Calculations on WMnPd4 [P4/mmm] with PBEsol (remark: not the ground state) yield a net spin moment of 0.74 μ_B/atom.

With r2SCAN, we obtain for In3Al2B3P8 [P222, #16] a maximum first-shell bond length around phosphorus of 2.475 angstrom.

With PBEsol, we obtain for proustite (Ag3AsS3) a reciprocal of the direction-averaged inverse hole effective mass of 0.478 m₀.

Calculations on Sr2AlNbO6 [Fm-3m] (+3.6% uniaxial strain along [111]) with PBEsol yield a computed lowest direct band-gap energy E_dir of 2.907 eV.

Calculations on chalcopyrite BeCN2 with PBEsol yield an elastic tensor component C33 of 575.3 GPa, an elastic tensor component C44 of 386.6 GPa, a ν_VRH of 0.155, a polycrystalline longitudinal sound velocity of 14.70 km s⁻¹, a shear sound speed (polycrystalline) of 9.393 km s⁻¹ and a Debye temperature derived from elastic moduli of 1683 K.

Calculations on Mo4IrRhNi2 [P4/mmm] with HSE06 yield a computed VBM–CBM gap of 0.00 eV.

Calculations on c-ZrO2 with HSE06 (remark: doubtful: it includes the strain energy of another functional's geometry) yield an E_form of -3.60 eV atom⁻¹. In the lab, ZrO2 (monoclinic, P21/c) shows a formation enthalpy of -261.5 kcal/mol (298 K).

Calculations on AgZnNbO4 [C2, #5] (C2 atomic arrangement) with AM05 (remark: doubtful: it includes the strain energy of another functional's geometry) yield an E_form of -1.68 eV atom⁻¹.

Calculations on Mg2CdPbSeTe3 [Pm] with HSE06 yield a volume per atom of 34.2 Å3/atom.

With LDA, we obtain for Fe3Sn2Ge [P6/mmm, #191] (↑↑↓ spin order) a spin polarization ratio near the Fermi energy of 7.61 % and a maximum spin magnetic moment on a single atom of 1.334 μB.

Calculations on PF3 [Ama2, #40] (4 GPa) with G0W0+BSE yield an EB of the lowest-lying direct exciton of 2.214 eV, a lowest dipole-allowed exciton energy of 7.740 eV and a n(589 nm) with excitonic effects of 1.507.

Calculations on Hf2MoSiC4 [P3m1, #156] (P3m1 site ordering, fraction of unlike pairs = 20%) with PBEsol yield a volume per atom of 13.5 Å3/atom.